DFT results

| crystal | system | method | remark | Ti 2p3/2 core-level shift with respect to the substrate line [eV] | Ti 2p3/2 initial-state shift vs. the substrate line [eV] | final-state component of the Ti 2p3/2 CLS (referenced to the substrate line) [eV] |
|---|---|---|---|---|---|---|
| bare TiN (100) substrate | surface Ti atom (bonded to 5 N, and to Cl of the adsorbate; level with the adsorbate-free surface's top heavy atom; one of 2 alike) beside intact adsorbed MoO2Cl2, areal coverage of 0.86 per square nanometer | r²SCAN ΔSCF on r²SCAN+rVV10 geometries | its lab check passed, but had no case like this | 0.33 | 0.41 | -0.08 |
| bare (001) surface of C54-TiSi2 | surface Ti atom (bonded to H and 7 Si, and to C and Al of the adsorbate; 0.1 Å above the adsorbate-free surface's top heavy atom) beside intact adsorbed AlMe2(OiPr), areal coverage of 0.64 per square nanometer | r²SCAN ΔSCF on r²SCAN+rVV10 geometries | its lab check passed, but had no case like this; the thin slab distorts; the surface is metastable, as it has a lower form; a bond of the surface opens | 0.55 | 0.87 | -0.32 |